Calculated properties

## NbHfBa2O6 (Fm-3m, #225), +3% biaxial (111) strain at constant perpendicular cell length
r2SCAN results
remark: doubtful
strain energy: 29.63 meV atom⁻¹